Computed values

bare TiN(100) surface, reaction C6H13S* + H2 → HexSH + H* at a full inhibitor layer of hexanethiol (bound by HexSH → C6H13S* + ½ H2; 5.6 per nm²), surface cell area 1.78 nm², p = 10 Pa by transition-state theory on optB88-vdW//r²SCAN+rVV10 (remark: r2SCAN+rVV10 missed its lab check on layers' densities and losses; a higher saddle may lie on the way; with estimated vibrations) => log10(r_net / s⁻¹) per site at 150 °C, competing reactions neglected -20.2, log10(r_net / s⁻¹) per site at 250 °C, competing reactions neglected -14.5, log10(r_net / s⁻¹) per site at 350 °C, competing reactions neglected -10.6, log10(r_net / s⁻¹) per site at 450 °C, competing reactions neglected -7.9
amorphous HfO2 with 6.7 OH/nm², reaction O-H* + Mo(PhEt)2 → O-Mo(PhEt)(PhEt·H)* (Mo(PhEt)2 = bis(ethylbenzene)molybdenum), surface cell area 1.19 nm², p = 10 Pa by transition-state theory on ωB97M-V//r²SCAN+rVV10 (remark: r2SCAN+rVV10 missed its lab check on sticking probabilities; a lower path may exist; crowded by its periodic images; one patch of a glass that a learned potential made; the product can fall back, so it assumes a further step that takes 1 s) => log10(r_net / s⁻¹) per site at 150 °C, competing reactions neglected -11.3, log10(r_net / s⁻¹) per site at 250 °C, competing reactions neglected -7.6, log10(r_net / s⁻¹) per site at 350 °C, competing reactions neglected -8.5, log10(r_net / s⁻¹) per site at 450 °C, competing reactions neglected -9.5
amorphous SiO2 with 4.1 OH/nm², reaction [C6H5O]* + MoO2Cl2 → Cl* + [C6H5O]MoO2Cl at a full inhibitor layer of phenol (bound by phenol + OH* → C6H5O* + H2O; 4.1 per nm²), less one molecule per cell,, surface cell area 1.45 nm², p = 10 Pa by transition-state theory on ωB97M-V//r²SCAN+rVV10 (remark: not checked against measurements; one patch of a glass that a learned potential made; the slab has a lower form; with estimated vibrations) => log10(r_net / s⁻¹) per site at 250 °C, competing reactions neglected -13.1, log10(r_net / s⁻¹) per site at 400 °C, competing reactions neglected -10.4, log10(r_net / s⁻¹) per site at 550 °C, competing reactions neglected -8.6
pristine W(110), reaction Hf(NMe2)4 → C8H23HfN4* + H* (by C-H scission; Hf(NMe2)4 = tetrakis(dimethylamido)hafnium) at a full inhibitor layer of phenylphosphonic acid (bound by PhPO3H2 → PC6H6O3* + ½ H2; 2.0 per nm²), less one molecule per cell,, surface cell area 1.48 nm², p = 10 Pa by transition-state theory on optB88-vdW//r²SCAN+rVV10 (remark: not checked against measurements; assumes that the H is carried off; with estimated vibrations) => log10(r_net / s⁻¹) per site at 150 °C, competing reactions neglected 4.1, log10(r_net / s⁻¹) per site at 250 °C, competing reactions neglected 4.1, log10(r_net / s⁻¹) per site at 350 °C, competing reactions neglected 4.0
amorphous Al2O3 with 7.2 OH/nm², reaction Ru(cymene)(chd) → Ru(cymene)* + chd (Ru(cymene)(chd) = (1,3-cyclohexadiene)(p-cymene)ruthenium), surface cell area 1.11 nm², p = 10 Pa by transition-state theory on rev-vdW-DF2//r²SCAN+rVV10 (remark: this method missed its lab check on sticking probabilities; a lower path may exist; crowded by its periodic images; includes a surface proton's move; one patch of a glass that a learned potential made; other bonds change too; the adsorbed product is no minimum; the products lie above the transition state; the saddle may be that of another motion; the slab has a lower form) => log10(r_net / s⁻¹) per site at 150 °C, competing reactions neglected -27.7, log10(r_net / s⁻¹) per site at 250 °C, competing reactions neglected -21.8, log10(r_net / s⁻¹) per site at 350 °C, competing reactions neglected -17.8, log10(r_net / s⁻¹) per site at 450 °C, competing reactions neglected -14.9
pristine Cu(111), reaction [C5H4N]* + HfCp2Me2 → Me* + [C5H4N]Hf(C5H5)2Me* (HfCp2Me2 = bis(cyclopentadienyl)dimethylhafnium) at a full inhibitor layer of pyridine (bound by pyridine → C5H4N* + ½ H2; 4.7 per nm²), less one molecule per cell,, surface cell area 1.48 nm², p = 10 Pa by transition-state theory on rev-vdW-DF2//r²SCAN+rVV10 (remark: not checked against measurements; an unconfirmed saddle; the product can fall back, so it assumes a further step that takes 1 s; with estimated vibrations) => log10(r_net / s⁻¹) per site at 150 °C, competing reactions neglected -29.0, log10(r_net / s⁻¹) per site at 250 °C, competing reactions neglected -26.2, log10(r_net / s⁻¹) per site at 350 °C, competing reactions neglected -24.2
pristine Ru(0001), reaction [C5H7O2]* + HfCp2Me2 → Me* + [C5H7O2]Hf(C5H5)2Me* (HfCp2Me2 = bis(cyclopentadienyl)dimethylhafnium) at a full inhibitor layer of acetylacetone (enol) (bound by Hacac → C5H7O2* + ½ H2; 2.5 per nm²), surface cell area 1.57 nm², p = 10 Pa by transition-state theory on optB88-vdW//r²SCAN+rVV10 (remark: not checked against measurements; other bonds change too; with estimated vibrations) => log10(r_net / s⁻¹) per site at 150 °C, competing reactions neglected -0.3, log10(r_net / s⁻¹) per site at 250 °C, competing reactions neglected -0.9, log10(r_net / s⁻¹) per site at 350 °C, competing reactions neglected -2.1